Crystal	Functional	Remark	Result
a-Hf29Zr2.7Al2O66.3	r2SCAN+rVV10	a learned potential made the glass	mass density 9.047 g/cm^3; E-modulus 153.471 GPa; mean cationic coordination number ⟨CN⟩ 6.411; mean bond length ⟨d⟩ 2.096 angstrom; formation energy per atom -3.700 eV/atom
a-Zr21.3Si9.8Y2.7O66.2	r2SCAN+rVV10	a learned potential made the glass	mass density 4.55 g/cm^3
a-Ta15.4Nb13.1O71.4	r2SCAN+rVV10	a learned potential made the glass; the cells have voids	mass density 5.70 g/cm^3
amorphous Ge15Te50Se35	r2SCAN+rVV10	a learned potential made the glass	mass density 5.01 g/cm^3
amorphous Ga62Al38 oxide	r2SCAN+rVV10	a learned potential made the glass	mass density 4.522 g/cm^3; E-modulus 136.798 GPa; mean cationic coordination number ⟨CN⟩ 4.612; mean bond length ⟨d⟩ 1.863 angstrom; formation energy per atom -2.462 eV/atom
a-Ta18.7Y11.9Hf1.6O67.8	r2SCAN+rVV10	a learned potential made the glass	mass density 7.166 g/cm^3; E-modulus 97.463 GPa; mean cationic coordination number ⟨CN⟩ 6.160; mean bond length ⟨d⟩ 2.118 angstrom; formation energy per atom -3.380 eV/atom
a-Zn24.1In10.3Si8.6O56.9	r2SCAN+rVV10	a learned potential made the glass	mass density 5.19 g/cm^3
a-Si28.3Ti5O66.7	r2SCAN+rVV10	a learned potential made the glass	mass density 2.344 g/cm^3; E-modulus 60.740 GPa; mean cationic coordination number ⟨CN⟩ 4.040; mean bond length ⟨d⟩ 1.651 angstrom; formation energy per atom -3.007 eV/atom
amorphous Si84Al11Ti5 oxide	a learned potential	-	mass density 2.259 g/cm^3; number density (ρN) 66.692 atoms/nm³; mean cationic coordination number 4.026
ZrTaHf amorphous alloy (atomic ratio Zr:Ta:Hf = 60:31:9)	r2SCAN meta-GGA	a learned potential made the glass	mass density 9.729 g/cm^3; average coordination number 12.37; mean bond length ⟨d⟩ 3.132 angstrom; formation energy per atom 0.167 eV/atom
amorphous Sn34In31Zn30Hf5 oxide	r2SCAN+rVV10	a learned potential made the glass	mass density 6.683 g/cm^3; E-modulus 118.159 GPa; mean cationic coordination number ⟨CN⟩ 5.416; mean bond length ⟨d⟩ 2.086 angstrom; formation energy per atom -1.844 eV/atom
a-Nb9.4Ti8.5Ta8.1La5.3O68.7	r2SCAN+rVV10	a learned potential made the glass	mass density 5.632 g/cm^3; E-modulus 90.715 GPa; mean cationic coordination number ⟨CN⟩ 6.033; mean bond length ⟨d⟩ 2.082 angstrom; formation energy per atom -3.187 eV/atom
a-Si28.8Ca9.6O50.5N11.1	r2SCAN+rVV10	a learned potential made the glass	mass density 2.69 g/cm^3
amorphous Fe72Co18P10	r2SCAN meta-GGA	a learned potential made the glass; some cells are partly ordered	mass density 7.57 g/cm^3
amorphous Ge32Sb5Te63	r2SCAN+rVV10	a learned potential made the glass	mass density 5.489 g/cm^3; E-modulus 22.891 GPa; average coordination number 2.780; mean bond length ⟨d⟩ 2.730 angstrom; formation energy per atom 0.050 eV/atom
a-Zr24La5.5Si4.8O65.8	r2SCAN+rVV10	a learned potential made the glass	mass density 5.243 g/cm^3; E-modulus 115.693 GPa; mean cationic coordination number ⟨CN⟩ 6.193; mean bond length ⟨d⟩ 2.155 angstrom; formation energy per atom -3.597 eV/atom
amorphous Sb27Si19Se54	r2SCAN+rVV10	a learned potential made the glass	mass density 4.28 g/cm^3
amorphous Al50Nb50 oxide	r2SCAN+rVV10	a learned potential made the glass	mass density 3.97 g/cm^3
a-Bi25Ta10.7O64.3	r2SCAN+rVV10	a learned potential made the glass	mass density 8.480 g/cm^3; E-modulus 58.266 GPa; mean cationic coordination number ⟨CN⟩ 5.514; mean bond length ⟨d⟩ 2.213 angstrom; formation energy per atom -1.984 eV/atom
a-Si–O–Na (21.5 at.% Si, 54.8 at.% O and 23.7 at.% Na)	r2SCAN+rVV10	a learned potential made the glass; the cells have voids	mass density 2.34 g/cm^3
a-Sn22.8Zn15.8O61.4	r2SCAN+rVV10	a learned potential made the glass	mass density 6.37 g/cm^3
a-GeSeS (atomic ratio Ge:Se:S = 38:34:28)	r2SCAN+rVV10	a learned potential made the glass	mass density 3.77 g/cm^3
CoNiB amorphous alloy (atomic ratio Co:Ni:B = 52:13:35)	r2SCAN meta-GGA	a learned potential made the glass	mass density 7.881 g/cm^3; average coordination number 11.64; mean bond length ⟨d⟩ 2.315 angstrom; formation energy per atom -0.036 eV/atom
WCu amorphous alloy (atomic ratio W:Cu = 57:43)	r2SCAN meta-GGA	a learned potential made the glass; the alloy has partly unmixed; some cells are partly ordered	mass density 15.2 g/cm^3